Mg2Ru2Sn, (100)-oriented film, thickness ≈ 10 Å, indices referred to the ordered cell, Zn substituted for the outermost Mg | HISS (remark: doubtful: the cells may be in different spin or electronic states, so their differences needn't come from the stated change) | mean density of states in a window of roughly ±0.2 eV centred on EF: 0.240 states/eV per atom
MgPd7Sb2As2 in C2/m | GGA-PBEsol (remark: doubtful: it relaxed to a cell whose proportions differ from the given one's by over 8%) | elastic constant C33: 182.1 GPa | elastic constant C44: 23.66 GPa | polycrystalline Poisson's ratio ν (Hill average): 0.362 | longitudinal sound velocity vl (polycrystalline): 4.315 km s⁻¹ | transverse elastic wave velocity in the polycrystal: 2.004 km s⁻¹ | Debye temperature from elastic constants: 253.4 K
TiPt2SSe5 in P3m1, neutral Pt-site vacancy (next to 6 Se), supercell of 36 atoms | r²SCAN | mean density of states in a window of roughly ±0.4 eV centred on EF: 0.258 states/eV per atom
Sr4IrPd in C2/c, (001)-oriented surface, slab thickness = 9.6 Å | HSE06 | work function φ: 2.54 eV
Fe9Al2Ga in P-3m1 | r²SCAN | polycrystalline Poisson's ratio ν (Hill average): 0.378 | longitudinal sound velocity vl (polycrystalline): 5.656 km s⁻¹ | transverse elastic wave velocity in the polycrystal: 2.505 km s⁻¹ | Debye temperature from elastic constants: 366.7 K
calcium peroxide in C2/c, Y at the Ca position, x_Y = 5.56% | HSE06 | calculated largest energy gap near the Fermi level: 3.514 eV | calculated occupied-unoccupied gap: 0.000 eV
ordered W1.5Mo1.5Al in R32 | PET-MAD-S 1.6 (machine-learned potential) | K0: 206 GPa
ordered AlP0.2Sb0.2As0.6 in Cm | HSE06@PBE | calculated band gap: 1.35 eV
Fr2HgF2Cl2 in I4/mmm, (100)-oriented surface, slab thickness = 7.4 Å | GGA-PBEsol | surface energy γ: 0.20 J m⁻²
H4MnO2Cl2 in C2/m, neutral H-site vacancy, supercell of 36 atoms | r²SCAN (remark: not the ground state) | total spin moment ms of the cell: 19 μ_B
Tl2PbZrS4 in C2/c, neutral Li in an interstitial position, supercell of 32 atoms | HSE06 | calculated largest energy gap near the Fermi level: 1.394 eV | calculated occupied-unoccupied gap: 0.000 eV
SrPd2Sb2, (100)-oriented film, ca. 14 Å thick | GGA-PBEsol | work function φ: 4.08 eV
CaFeC in P4/nmm, (101) surface, 12.6 Å film | mBEEF | mean density of states in a window of roughly ±0.2 eV centred on EF: 0.559 states/eV per atom
PtGaGe in F-43m | GGA-PBEsol | calculated band gap: 0.00 eV
ordered Cd0.75Hg0.25S0.5Se0.5 in R3m, (11-20)-oriented surface, slab thickness = 4.2 Å | HSE12 (remark: doubtful: it includes the strain energy of another functional's geometry) | surface energy γ: 0.25 J m⁻²
TiMnRhCo in F-43m, (110)-oriented surface, slab thickness = 8.4 Å | GGA-PBEsol | avg. NN distance rNN: 2.488 angstrom | extent of the slab's atomic coordinates along the surface normal: 6.543 angstrom | minimum nearest-neighbour distance: 2.389 angstrom
MgZrRhAl in F-43m, Hg substituting for Al, 1 in 8 | r2SCAN+SOC | substitution energy: 1.17 eV
Sn2MnTe4 in C2/m, (100)-oriented surface, slab thickness = 13.5 Å | LDA | work function φ: 4.53 eV
In5GaP2Sb4 in P1, Cd substituting for In (site 3 of 5), 1 in 10 | r²SCAN | mean density of states in a window of roughly ±0.4 eV centred on EF: 0.176 states/eV per atom
Rh6Al6Si2Ge in R-3 | r²SCAN | mean density of states in a window of roughly ±0.4 eV centred on EF: 0.375 states/eV per atom | energy of mixing ΔE_mix (reference states: Rh2Al2Si and Rh2Al2Ge, both in space group P-3m1): 1.135 meV atom⁻¹
FeCoPtNi in I-4m2 | PET-OMat-S (machine-learned potential) | K0: 136 GPa
Ta3Mo2Rh in P4/mmm, (110) surface, 9.1 Å film | r²SCAN | surface energy γ: 2.67 J m⁻²
Ni8B3C in P422 | BEEF-vdW | mean density of states in a window of roughly ±0.4 eV centred on EF: 0.662 states/eV per atom
MgRh2Si in P4/mmm, Hg at the Mg position, substituted fraction x = 1/8 | LDA | mean density of states in a window of roughly ±0.4 eV centred on EF: 0.309 states/eV per atom
YAgS2 in C2, (100)-oriented surface, slab thickness = 6.6 Å | TASK | calculated band gap: 3.35 eV
SrCoZnP in P4/nmm | GGA-PBEsol | formation energy: -0.61 eV per atom
Mg3Pb3P2TeO14 in P321, Sb at the P position, substituted fraction x = 1/4 | GGA-PBEsol | substitution energy: 5.16 eV
RhHg2 in P4/mmm, Cd substituting for Hg, 1 in 16 | MACE-MPA-0 (machine-learned potential) | substitution energy: -0.31 eV
Au2ZnGa2 in P-3m1, (0001)-oriented surface, slab thickness = 5.3 Å | r²SCAN (remark: doubtful) | work function φ: 4.43 eV
Ca2Pd3Zn in R-3m, Zr substituting for Ca, 1 in 8 | vdW-DF3-opt1 (remark: doubtful: it includes the strain energy of another functional's geometry) | substitution energy: 1.06 eV
PdMoP2 in P63/mmc, neutral P interstitial, 32-atom cell | r²SCAN | maximum host-atom displacement: 0.275 angstrom
Ta2GaC MAX phase in P6_3/mmc, Pb at the Ta position, substituted fraction x = 1/16 | rev-vdW-DF2 (remark: doubtful: it includes the strain energy of another functional's geometry) | substitution energy: 5.44 eV